crystal & space group & functional & lowest phonon among the waves that double the cell (negative if imaginary) by r2SCAN [cm⁻¹] & highest phonon at Γ without the LO shift by r2SCAN [cm⁻¹] & lowest optical phonon at Γ (negative if imaginary) by r2SCAN [cm⁻¹] & mean phonon frequency by r2SCAN [cm⁻¹] & zero-point energy by r2SCAN [meV per atom] & ratio of the lowest phonon gap's upper edge to its lower (1 if there is no gap) by r2SCAN \\
\hline
Hf₄Be₂GeSiTe₂ & Imm2 & r2SCAN+rVV10, harmonic & 12 & 620 & 40 & 236 & 43.8 & 1.3 \\
stannite Cu₂ZnSiTe₄ & I-42m & r2SCAN+rVV10, harmonic & 39 & 352 & 55 & 149 & 27.7 & 1.71 \\